- K2InH2(BH4) (P2_1/c), element: H: r²SCANh average H binding energy 0.63 eV/atom, volume change upon hydrogen uptake relative to the hydrogen-free structure 60.9 %, theoretical bandgap after full hydrogen extraction 0.00 eV
- ZrNbN3 (Pmm2): a learned potential, which relaxed it where DFT didn't MLIP-optimized volume 10.86 Å³/atom, ΔEf (MLIP-only relaxation) -1.100 eV/atom, ΔE_hull from MLFF-only structural relaxation 217 meV atom⁻¹
- KOsWO6 (Ima2): r²SCAN+rVV10 E_form -1.89 eV/atom
- FeGaS3 (P6_3mc): r²SCAN atomic volume 21.6 Å³/atom
- Lu2Pt3Ge (P6_3/mmc): r²SCAN E_form -1.13 eV/atom
- RaBaSiS4 (Pnma): r²SCAN+rVV10 theoretical smallest valence-to-conduction band separation at the same k-point 3.57 eV
- NbFe6Ga6 (P6/mmm): r²SCAN atomic volume 13.7 Å³/atom
- KCo2Ga4 (I4/mmm): r²SCAN density 5.43 g cm⁻³, signed distance to the hull of all other phases (positive above) 193 meV atom⁻¹, atomization energy per atom 3.11 eV/atom, DOS at EF 0.38 per eV per atom
- Ag2S (P21/c): GGA-PBEsol E_form -0.03 eV/atom; vs lab value: formation enthalpy = -32 kJ/mol, or -0.111 eV/atom (acanthite, 298.15 K)
- NaAgIn2S4 (P2/m): HSE magnetization M 0.00 μ_B/atom
- KPtAu (Cmcm): r²SCAN E_form -0.27 eV/atom
- ScNi2Be3 (P6/mmm): r²SCAN density 4.71 g cm⁻³, atomization energy per atom 4.53 eV/atom, DOS at EF 0.494 per eV per atom